crystal & space group & theory & result \\
\hline
monoclinic LiSrBr$_{3}$ & #15 & r2SCAN+rVV10 & d$_{NN}$(Li–Br) 2.44 Å; d$_{NN}$(Sr–Br) 2.97 Å \\
cubic Fe$_{2}$RuGa & #216 & r²SCAN & nearest-neighbour Fe–Fe distance 2.55 Å; d$_{NN}$(Fe–Ru) 2.55 Å; d$_{NN}$(Ru–Ga) 2.55 Å \\
CoFeS3 & Cmc21 & r²SCAN & d$_{NN}$(Co–S) 2.19 Å; d$_{NN}$(Fe–S) 2.23 Å \\
tetragonal BaPdIn$_{2}$Sn & #107 & r²SCAN & d$_{NN}$(Pd–Sn) 2.68 Å; d$_{NN}$(Pd–In) 2.72 Å; d$_{NN}$(Ba–Sn) 3.56 Å \\
TiNbZn & Fmm2 & r²SCAN & nearest-neighbour Nb–Nb distance 2.75 Å; nearest-neighbour Ti–Ti distance 2.75 Å; nearest-neighbour Zn–Zn distance 2.75 Å \\
tetragonal ordered Ba$_{0.2}$Sr$_{0.8}$Tl & #123 & r²SCAN & d$_{NN}$(Sr–Tl) 3.52 Å; d$_{NN}$(Ba–Tl) 3.69 Å \\
monoclinic GaICl & #12 & r2SCAN+rVV10 & d$_{NN}$(Ga–Cl) 2.15 Å; d$_{NN}$(Ga–I) 2.68 Å \\
tetragonal Y$_{2}$MgPt$_{4}$Ge$_{3}$ & #115 & r²SCAN & d$_{NN}$(Pt–Ge) 2.40 Å; d$_{NN}$(Mg–Pt) 2.61 Å; d$_{NN}$(Y–Ge) 3.14 Å \\